With the study of doping limits (r2SCAN+rVV10, against HSE06's band edges), we obtain for GaAsTe in Pnma a n-type doping limit below the conduction-band bottom of 0.00 eV, a p-type doping limit above the valence-band top of 0.14 eV and a lower doping limit of 0.00 eV. With r2SCAN, we obtain for the (010) surface plane of SrCeO3 (strontium cerate) in Pnma a surface energy of 0.96 J/m². With r2SCAN, we obtain for Al3Co2La3 in C2/m a shear modulus of 31 GPa and a Young's modulus of 81 GPa. With the study of adsorption in HSE06+D4 (starting from r2SCAN's structures), we obtain for the (210) surface plane of NiTiGe in Pnma an adsorption energy of O by HSE06+D4 of -1.13 eV, an adsorption energy of N by HSE06+D4 of -1.16 eV and an adsorption energy of N less that of O by HSE06+D4 of -0.03 eV. Calculations on the (301) surface plane of Au5Pd4 in I4/mmm with PET-MAD, on structures that it relaxed and DFT didn't (remark: on (301), next to Pd) yield a barrier to splitting adsorbed H2 by a learned potential, which relaxed the structures of 0.07 eV and a transition-state energy for splitting H2 by a learned potential, which relaxed the structures of -0.24 eV. Calculations on B33 NiHf with r2SCAN yield a net moment of 0.00 μB per atom. With r2SCAN+rVV10, we obtain for ZnHo2Sb4 in P-4m2 (remark: 4f moments left out) a net moment of 0.00 μB per atom. Calculations on the (013) surface plane of Hf2RbSe6 in Immm with r2SCAN yield a work function of 4.34 eV.